Task: estimate the HSE06 (partly with r2SCAN force constants) + T-matrix and Boltzmann transport result for aluminum substituting for carbon in 4H-silicon carbide (P63mc, hexagonal) (4H polytype, hexagonal (h) C site, charge -1, no free-carrier scattering, 1e20 defects/cm³) (remark: the same calculation in r2SCAN missed its lab check on dopants that give free carriers; the defect's scattering is probably a little low; from a small supercell, whose images affect the defect strongly).
Answer: average rate of phonon scattering by defects at 2 THz 0.33 ns⁻¹, average rate of phonon scattering by defects at 3 THz 1.9 ns⁻¹, average rate of phonon scattering by defects at 4 THz 8.6 ns⁻¹, average rate of phonon scattering by defects at 6 THz 310 ns⁻¹, average rate of phonon scattering by defects at 8 THz 180 ns⁻¹ and average rate of phonon scattering by defects at 12 THz 130 ns⁻¹

Task: estimate the rev-vdW-DF2 result for the Al-terminated γ-TiAl(110) surface with adsorbed Al(CH3CH(CH3)O)(CH3)2.
Answer: adsorbate Al–O bond length 1.88 Å and adsorbate C–O bond length 1.46 Å

Task: estimate the RPBE result for vacancy-assisted diffusion of substitutional titanium on tungsten sites in W (tungsten) (path: the lowest for long-range travel) (remark: a rival form or path lies close; the same calculation in PBEsol missed its lab check).
Answer: pressure derivative of the migration barrier, dE_m/dP 1.2 Å^3, dE_m/dε for in-plane biaxial strain, (110) plane (ε > 0 in tension, min. over orientations) -81 meV/%, strain derivative of the migration barrier for biaxial strain in the (110) plane (tensile positive), maximum over orientations 33 meV/%, (∂Em/∂ε)_min over orientations, uniaxial stress along [100], tension positive -13 meV/% and max. dE_m/dε over orientations (uniaxial stress ∥ [100], tensile ε > 0) -4 meV/%

Task: estimate the HSE06-D3(BJ)//r2SCAN+rVV10 result for the reaction [CH3O3S]* + Ru(EtCp)2 → EtCp* + [CH3O3S]Ru(EtCp) (Ru(EtCp)2 = bis(ethylcyclopentadienyl)ruthenium) at a full inhibitor layer of methanesulfonic acid (bound by MeSO3H + OH* → CH3SO3* + H2O; 3.4 per nm²) on a-SiO2 with a surface OH coverage of 4.1 per nm² (1.45 nm² cell) (remark: not checked against measurements; one patch of a glass that a learned potential made; the slab has a lower form).
Answer: final-state energy with products adsorbed, relative to reactants at infinite separation 2.18 eV and overall reaction energy, separated reactants to separated products 2.86 eV

Q: What does r2SCAN-D4//PBE0-D3(BJ) give for the gas-phase reaction SnCl3(OPh) → SnCl3 + OPh (remark: not checked against measurements)?
A: The bond dissociation energy at 298 K (as an enthalpy) is 206.6 kJ mol⁻¹.

Task: estimate the DFT (r2SCAN) result for an O atom (bonded to 1 In, 1 Ga and 1 Zn; 2.72 Å from the defect) at interstitial H (charge +1; as a hydroxyl; nearest metals Ga at 2.4 Å, Zn at 2.4 Å, In at 3.1 Å, Ga at 3.3 Å and Ga at 3.3 Å) in amorphous InGaZnO4 of low density (5.24 g/cm³) (remark: such values missed their lab check; a learned potential made the glass).
Answer: ¹⁷O quadrupole coupling constant (C_Q) 4.83 MHz and asymmetry parameter η of the electric field gradient tensor 0.80

Task: estimate the r2SCAN+rVV10 result for anatase TiO2 with 1 Ti replaced by Sn in a supercell of 8 formula units ((001) film at -2% biaxial strain, space group P-42m, the ideal anatase cell's axes a ≤ b) (remark: not checked against measurements; its symmetry isn't settled).
Answer: unit cell parameter a 3.716 Å, b 3.716 Å, cell parameter along the c axis 9.999 Å and cell volume divided by the number of formula units 34.52 Å^3

Task: estimate the DFT (PBEsol) result for Lu2Ni2In (Cmmm, orthorhombic) (r2SCAN structure, axes c < a < b).
Answer: G/A (ballistic) across (001) 0.546 ×10¹⁵ S/m², G/A (ballistic) across (100) 0.625 ×10¹⁵ S/m², G/A (ballistic) across (010) 0.325 ×10¹⁵ S/m², G/A (ballistic) across (110) 0.622 ×10¹⁵ S/m², G/A (ballistic) across (101) 0.675 ×10¹⁵ S/m² and G/A (ballistic) across (011) 0.551 ×10¹⁵ S/m²

Task: estimate the transition-state theory with Eckart tunneling on PW6B95-D3(BJ)//ωB97X-D3(BJ) result for the gas-phase oxygen transfer MoCl4 + N2O → MoOCl4 + N2 (remark: the same calculation in ωB97M-V missed its lab check on rates; spin-contaminated; needs a change of spin, so may be far slower).
Answer: log10 of the high-pressure rate constant k∞ (cm³ molecule⁻¹ s⁻¹) on the singlet potential energy surface at T = 100 °C -31.5, log10 of the high-pressure rate constant k∞ (cm³ molecule⁻¹ s⁻¹) on the singlet potential energy surface at T = 200 °C -27.8, log10 of the high-pressure rate constant k∞ (cm³ molecule⁻¹ s⁻¹) on the singlet potential energy surface at T = 300 °C -25.3 and log10 of the high-pressure rate constant k∞ (cm³ molecule⁻¹ s⁻¹) on the singlet potential energy surface at T = 400 °C -23.4

Task: estimate the r2SCAN-D4//ωB97X-D3(BJ) result for the gas-phase dissociative ionization e⁻ + CClBr3 → CBr3 + Cl⁺ + 2 e⁻.
Answer: 0 K thermochemical threshold energy 15.75 eV

Q: What does RPBE give for lutetium-on-aluminum-site plus aluminum monovacancy pair in Al3Lu (Pm-3m, cubic) (remark: not checked against measurements)?
A: The pair binding energy for Al vacancy and Lu on Al's site (energy released on pairing) is 0.18 eV.

Task: estimate the r2SCAN+rVV10 result for the reaction O-H* + MoO2Cl2 → O-MoO2Cl* + HCl at a full inhibitor layer of trichloro(propyl)silane (bound by Si(nPr)Cl3 + H* → SiC3H7Cl2* + HCl; 2.7 per nm²), less one molecule per cell, on amorphous Al2O3 with 7.2 OH per nm² (1.11 nm² cell) (remark: not checked against measurements; one patch of a glass that a learned potential made; the slab has a lower form).
Answer: final-state energy with products adsorbed, relative to reactants at infinite separation -0.88 eV and overall reaction energy, separated reactants to separated products -0.35 eV

Q: What does r2SCAN+rVV10 give for a wurtzite GaN(0001) film sandwiched between two Al(111) electrodes under short-circuit boundary conditions (8 cation planes thick, fcc Al strained to fit the film, single domain, planes counted from the interface that the polarization points away from) (remark: not checked against measurements; an electrode reconstructed; an interface reacted)?
A: The out-of-plane component of the cation–anion relative polar displacement for cation layer 7 is 0.64 Å and the out-of-plane component of the cation–anion relative polar displacement for cation layer 8 is 0.69 Å.

Task: estimate the transition-state theory on optB88-vdW//r2SCAN+rVV10 result for tricarbonyl(trimethylenemethane)ruthenium adsorbed on a full inhibitor layer of ethanol (bound by EtOH + OH* → C2H5O* + H2O; 4.7 per nm²) on amorphous Ta2O5 with 4.7 OH per nm² (1.27 nm² cell) (remark: not checked against measurements; one patch of a glass that a learned potential made; the slab has a lower form; with estimated vibrations).
Answer: log10 of the molecular desorption rate constant in s⁻¹ at 150 °C 10.9, log10 of the molecular desorption rate constant in s⁻¹ at 250 °C 12.2 and log10 of the molecular desorption rate constant in s⁻¹ at 350 °C 13.1

Q: What does rev-vdW-DF2 give for the band of the O-H stretch of weakly hydrogen-bonded OH bonded to three Mg (3 modes per cell) at the reacting site after the step O-H* + SiMe3(NMe2) → O-SiMe3* + HNMe2 on hydroxylated MgO(111), with 13.1 bridging OH per nm² (0.9 nm² cell) (remark: not checked against measurements; the product may have lower forms)?
A: The infrared band strength per cell for out-of-plane polarisation is 74 km/mol.

Task: estimate the rev-vdW-DF2//r2SCAN+rVV10 result for the reaction Li* + CO(g) → Li(CO)* at a top Li atom (originally bonded to 5 F) on LiF(100) (1.18 nm² cell) (remark: not checked against measurements).
Answer: ligand uptake energy (negative = exothermic) -0.12 eV

Task: estimate the RPBE result for a regular Si-O bond near the interface of HfO2/SiO2 on Si(001) (1.7 Å into the amorphous SiO2 from interface 1, the upper (001) face of Si against SiO2, total charge 0, reaction: among the atoms of Si-O + H2O, a step that breaks Hf-O and O-H and forms O-H and Si-O) (remark: one path at one site in one model; a more direct path may be much lower; not checked against measurements).
Answer: energy at the top of the minimum-energy path relative to the unreacted neutral site and isolated H2O 1.81 eV

Task: estimate the CCSD(T)//PBE0-D3(BJ) result for the gas-phase reaction SiHMe(OEt)2 → SiHMe(OEt) + OEt (remark: not checked against measurements).
Answer: bond dissociation energy at 298 K (as an enthalpy) 504.7 kJ mol⁻¹

Q: What does ωB97X-D3(BJ) give for gaseous GaCl(OMe)⁻ (singlet, anion of: chloro(methoxo)gallium)?
A: The R_Ga–Cl is 2.432 Å, the R_Ga–O is 1.881 Å and the Cl–Ga–O angle is 99 deg.

Task: estimate the DD-PBE0 result for one H substituting for O in amorphous In-Ga-Zn oxide (In:Ga:Zn = 5:1:3) (Fermi level at the conduction band minimum, against ½O2 and ½H2) (remark: a learned potential made the glass; not checked against measurements; some of its traps are shallow in r2SCAN, and may ionise in a larger cell).
Answer: site-to-site standard deviation of the formation energy in charge state -1 0.36 eV

Q: What does DFT (r2SCAN) give for LiSn (P2/m, monoclinic) (r2SCAN structure, axes b < a < c)?
A: The ⟨vF⟩ is 12.0 ×10⁵ m/s.

Q: What does PBE0-D3(BJ) give for the gas-phase reaction [ZnH(NEtMe)]2 → 2 ZnH(NEtMe) (remark: not checked against measurements)?
A: The ΔH_298K of dissociation is 137.9 kJ mol⁻¹ and the reaction entropy at a temperature of 298 K and a pressure of 1 bar is 202 J/(mol K).

Q: What does rev-vdW-DF2 give for the reaction Ti(CH3NCH2)(N(CH3)2)* → Ti(N(CH3)2)* + CH3NCH2* on Si-terminated TiSi(210) (axes b < c < a) (remark: the saddle has no imaginary mode on a rigid slab)?
A: The length of the breaking Ti-N bond in the transition state is 3.58 Å, the net QTAIM charge on the adsorbate in the transition state is -0.60 e and the E_ZPE(TS) − E_ZPE(IS) is 0.00 eV.

Q: What does r2SCAN ΔSCF give for a defect pair of arsenic on a lattice site and gallium on a lattice site in Si (silicon) (charge 0, atom: Si with 3 Si at 2.35 to 2.36 Å and 1 As at 2.40 Å, 2.4 Å from the defect) (remark: such values missed their lab check; one k-point can split like atoms by about 0.3 eV; the frozen core may make Si's shifts 10 to 20% too large)?
A: The Si 2p XPS chemical shift relative to the defect-free host is 0.45 eV, the initial-state term of ΔEB(Si 2p) (defective minus perfect crystal) is 0.48 eV and the screening contribution to the Si 2p binding-energy shift with respect to the pristine crystal is -0.03 eV.

Q: What does rev-vdW-DF2 give for the decomposition CH3NCHC(CH2)O* → CH3NCC(CH2)O* + H* over Ni-terminated δ-Ni2Si(100), indexed with b < a < c?
A: The length of the breaking C-H bond in the transition state is 1.75 Å, the magnitude of the imaginary frequency at the transition state in the rigid-slab approximation is 575 cm^-1, the net QTAIM charge on the adsorbate in the transition state is -1.65 e and the E_ZPE(TS) − E_ZPE(IS) is -0.16 eV.

Q: What does one-shot HSE06 on r2SCAN+rVV10 orbitals and geometries give for a freestanding (101)-oriented HfO2 thin film 8 cation layers thick, cut from the ferroelectric orthorhombic Pca2_1 phase (polar axis c, with 1 × (F⁻ added on the positive face and H⁺ added on the negative face) per 36 Å² cell) (remark: not checked against measurements; sensitive to the arrangement of H; the k-mesh can miss a band edge)?
A: The ionization potential E_vac − E_VBM at the positively polarized surface is 7.69 eV, the ionization potential (IP) of the negative polar face is 6.81 eV, the electron affinity (positive polarization face) is 2.26 eV, the electron affinity χ of the negatively poled surface is 1.38 eV and the calculated band gap (counting any surface states) is 5.4 eV.

Q: What does HSE06-D3(BJ)//r2SCAN+rVV10 give for the reaction H* + H* → H2(g) (recombinative desorption) at two bonded surface atoms (Ga-H and N-H) on otherwise clean GaN(10-10), with one In atom in the nearest like top site that isn't bonded to the site (1.32 nm² cell) (remark: not checked against measurements)?
A: The reaction energy to the separated products is 2.02 eV, the reaction energy with products still adsorbed is 1.84 eV and the desorption energy of the gas-phase product is 0.18 eV.

Q: What does DFT (r2SCAN) give for a Ga atom (bonded to 4 O; 3.95 Å from the defect) at interstitial H (charge -1; as a hydroxyl; nearest metals Ga at 2.4 Å, In at 2.7 Å, In at 2.8 Å, In at 2.8 Å and In at 3.2 Å) in amorphous In-Ga mixed oxide with a molar In-to-Ga ratio of 2:1 (remark: such values missed their lab check; a learned potential made the glass; it may ionize in a larger cell; metals trap two of the electrons, and in HSE06 such forms are almost never as stable as charge +1)?
A: The NQCC C_Q for Ga-71 is 14.3 MHz and the asymmetry parameter η of the electric field gradient tensor is 0.49.

Task: estimate the optB88-vdW//rev-vdW-DF2 result for Si2H6 adsorbed on Ru/Si-terminated CsCl-type RuSi(110) (remark: the same calculation in rev-vdW-DF2 missed its lab check on binding energies; an adsorbate has partly split).
Answer: harmonic-oscillator adsorption free energy at 10 Pa, 200 °C -1.22 eV, harmonic-oscillator adsorption free energy at 10 Pa, 300 °C -0.94 eV and harmonic-oscillator adsorption free energy at 10 Pa, 400 °C -0.67 eV

Q: What does DFT (r2SCAN) give for a Zn atom (bonded to 5 O at 1.95 to 2.29 Å) in amorphous multicomponent oxide with In, Ga and Zn cations in a mole ratio of 2:3:1 (defect-free, quenched sample 2) (remark: such values missed their lab check; a learned potential made the glass)?
A: The ⁶⁷Zn quadrupolar coupling constant C_Q is -22.8 MHz and the asymmetry parameter η of the electric field gradient tensor is 0.54.

Task: estimate the DFT (r2SCAN) result for a Zn atom (bonded to 4 O; 3.48 Å from the defect) at interstitial H (charge -1; as H on metal; nearest metals Ga at 1.6 Å, Zn at 2.4 Å, Ga at 3.0 Å, Ga at 3.2 Å and Zn at 3.3 Å) in amorphous Ga-Zn mixed oxide with a molar Ga-to-Zn ratio of 1:1 (remark: such values missed their lab check; a learned potential made the glass; usually not the lowest form at this charge).
Answer: ⁶⁷Zn quadrupolar coupling constant C_Q -14.2 MHz and asymmetry parameter η of the electric field gradient tensor 0.85

Q: What does RPBE on rescaled rev-vdW-DF2 geometries give for one Ag atom replacing one Si atom 0.5 Å under the Si-terminated (112) face of WSi2 in its tetragonal form (remark: the same calculation in rev-vdW-DF2 missed its lab check on pure metals)?
A: The ΔE_sub (Ag from Ag(s), Si to Si(s)) is 0.38 eV and the seg. energy (ref. like site at depth 4.4 Å, negative favors this site) is -2.62 eV.